DFT results

Calculations on Al-site Ir (IrAl) in AlSb with r²SCAN+rVV10 (remark: this charge state isn't settled) yield a shortest Ir–Sb bond length, q = -2 of 2.55 Å and an Ir off-site displacement, q = -2 of 0.22 Å.